- ordered AgGe0.5Si0.5Te2 (No. 42), Sn-on-Si substitution, 16.7% Sn: DFT-PBEsol DOS near E_F (about ±0.4 eV) 0.174 states/eV per atom
- Ir2Ni4GaSi (No. 115), As-on-Si substitution, 1 in 4: DFT-r2SCAN DOS near E_F (about ±0.4 eV) 0.751 states/eV per atom, spin polarisation of the electronic states near the Fermi level -47.62 %, net magnetic moment of the simulation cell (spin only) 9.727 Bohr magnetons, maximum local spin moment 0.805 Bohr magnetons